NbLuC2 (#166); the bands' velocities (r²SCAN, with PBEsol's spin-orbit correction); plasma energy in r2SCAN, with any correction for spin-orbit coupling 3.04 eV
Mo4N3 (I4/mmm); r2SCAN; volume 11.1 Å³/atom
CdTl2GeTe4 (#121); HSEsol; calculated band gap 0.60 eV
Ti6C2N (#136); r2SCAN; London penetration depth without defects in r2SCAN, with any correction for spin-orbit coupling 62 nm; coherence length without defects in r2SCAN, with any correction for spin-orbit coupling 1131 nm; product of λ and the phonons' mean square energy in r2SCAN, with any correction for spin-orbit coupling 588 meV²; logarithmic mean energy of the phonons that couple in r2SCAN, with any correction for spin-orbit coupling 32.4 meV
Rh2NiErB(111) surface (#123), nonmagnetic calculation; r2SCAN; work function 4.54 eV
MgHf3N4 (Pm-3m); Eliashberg theory (on r²SCAN's linear response, with PBEsol's spin-orbit correction); Sommerfeld coefficient γ in r2SCAN, with any correction for spin-orbit coupling 4.12 mJ/(mol K²); superconducting temperature by anisotropic Eliashberg theory in r2SCAN, with any correction for spin-orbit coupling 2.5 K; electron-phonon coupling λ 0.52; superconducting temperature by isotropic Eliashberg theory in r2SCAN, with any correction for spin-orbit coupling 2.5 K; London penetration depth without defects in r2SCAN, with any correction for spin-orbit coupling 36 nm; coherence length without defects in r2SCAN, with any correction for spin-orbit coupling 426 nm
V2MnO5 (#63); r²SCAN+U with the gap of HSE06, with independent particles; film's extinction coefficient k at 193 nm 1.02; film's refractive index n at 193 nm 2.24
Ti2Ca3O7 (#36); r2SCAN; lattice thermal conductivity along a at 300 K by the Boltzmann equation in r2SCAN 3.32 W/(m K); lattice thermal conductivity along b at 300 K by the Boltzmann equation in r2SCAN 3.57 W/(m K); lattice thermal conductivity along c at 300 K by the Boltzmann equation in r2SCAN 3.63 W/(m K); free path beyond which half of the heat is carried at 300 K by the Boltzmann equation in r2SCAN 16.3 nm; mean lattice thermal conductivity with one isotope of each element at 300 K by the Boltzmann equation in r2SCAN 3.51 W/(m K); share of the heat-carrying phonons' scattering that is by four-phonon collisions at 300 K by the Boltzmann equation in r2SCAN 8.6 %
stannite-type CdCu2SiTe4; HSE06; formation energy -0.31 eV/atom
Cr4MnMgO8 (#216); derived from displacements and Berry phases for the dielectric response (r²SCAN+U); mean frequency of the polar vibrations 399 cm⁻¹
Hf3LiTe6 (#164); Ziman's formula (on r²SCAN's electron-phonon coupling, with PBEsol's spin-orbit correction); rise of the phonon-limited resistivity with temperature at 300 K in r2SCAN, with any correction for spin-orbit coupling 0.341 % per K
GaPd2Ba (#59); r2SCAN; resistivity at 300 K of a square wire 8 nm wide in r2SCAN, with any correction for spin-orbit coupling 24.6 μΩ cm; Drude lifetime of the electrons at 300 K in r2SCAN, with any correction for spin-orbit coupling 16.4 fs; phonon-limited resistivity at 77 K by Ziman's formula in r2SCAN, with any correction for spin-orbit coupling 3.42 μΩ cm; plasma energy in r2SCAN 4.19 eV; rise of the phonon-limited resistivity with temperature at 300 K in r2SCAN, with any correction for spin-orbit coupling 0.347 % per K; ratio of the highest to the lowest resistivity by direction in r2SCAN, with any correction for spin-orbit coupling 6.65
InSnTe2 (R-3m); LDA; shear modulus 16 GPa; Young's modulus 43 GPa
Ni3N (P6322); isotropic Eliashberg theory in r²SCAN; superconducting temperature by isotropic Eliashberg theory in r2SCAN, with any correction for spin-orbit coupling 0.0 K
Nd2LiS3 (#12); r²SCAN, for the best-conducting or the mean polarisation; energy of the lowest plasmon for the best-conducting or the mean polarisation 1.57 eV
Hf2Se3S3 (#6), temperature: 300; HSE06+D3; lattice thermal conductivity along c at 300 K by the Boltzmann equation in HSE06 1.68 W/(m K)
VCs3F8 (#186); r²SCAN+U; bulk modulus 26 GPa
sodium triniobate (#14); Boltzmann equation in r²SCAN; share of the lattice thermal conductivity that is tunnelling between modes at 300 K by the Boltzmann equation in r2SCAN 22.51 %; ratio of the best direction's lattice thermal conductivity to the worst's at 300 K by the Boltzmann equation in r2SCAN 1.87; lattice thermal conductivity in its worst direction at 300 K by the Boltzmann equation in r2SCAN 2.18 W/(m K); mean width of the phonons, as a share of their frequency, at 300 K by the Boltzmann equation in r2SCAN 2.47 %; mean lattice thermal conductivity in r2SCAN at 300 K 2.99 W/(m K)
CaPdGa (Pnma), (101) surface; r2SCAN; surface energy 0.75 J/m2
SnSc3O(100) surface (#127); r2SCAN; work function 2.68 eV
Ti2ZrGe (#63); r2SCAN; largest atomic moment 0.62 μB; magnetisation 0.00 T; size of the spin polarisation at Fermi level 0.00 %; lead of parallel spins over the best other order -13 meV per magnetic atom
chalcopyrite InGaP2 (I-42d); r²SCAN+rVV10; formation energy -0.42 eV/atom
MoSnO4 (#109); HSEsol, of the electrons alone, at long wavelengths; birefringence 0.250; refractive index 2.629
dihafnium sulfide (#194); optB86b-vdW; formation energy -1.10 eV/atom
strontium tetraborate (#31); Boltzmann equation in the hybrid HSE06; share of the lattice thermal conductivity that is tunnelling between modes at 300 K by the Boltzmann equation in HSE06 3.38 %; mean width of the phonons, as a share of their frequency, at 300 K by the Boltzmann equation in HSE06 0.81 %; mean lattice thermal conductivity at 300 K by the Boltzmann equation in HSE06 12.82 W/(m K); mean lattice thermal conductivity in HSE06 at 300 K in grains of 20 nm 5.27 W/(m K)
CuTi4O2 (#63); r2SCAN; logarithmic mean energy of the phonons that couple in r2SCAN 20.4 meV; London penetration depth without defects in r2SCAN 82 nm; coherence length without defects in r2SCAN 66 nm; spread of the superconducting gap over the Fermi surface in r2SCAN 57 %; product of λ and the phonons' mean square energy in r2SCAN 494 meV²
CsAsOF4 (#14); G0W0@r²SCAN, before the exciton; calculated band gap by G0W0, before the exciton 8.62 eV
AgGaTeSe (I212121); HSE06; calculated least direct gap 1.33 eV
ZnHf2N (#194); r2SCAN; density 11.66 g/cm³; energy above competing phases 96 meV/atom; cohesive energy 5.79 eV/atom; states at Fermi level 0.37 per eV per atom
thallium gallium telluride (#140); ensemble Monte Carlo (on r²SCAN's valleys corrected by HSE06) (remark: with couplings borrowed from higher states); drift velocity of electrons at 20 kV/cm 0.132 10⁷ cm/s
Ba2Mg6Pb3 (P-62m); r²SCAN, with independent particles; film's extinction coefficient k at 365 nm 3.12; film's refractive index n at 365 nm 1.76
Re3N (#187); r²SCAN+rVV10; volume 12.1 Å³/atom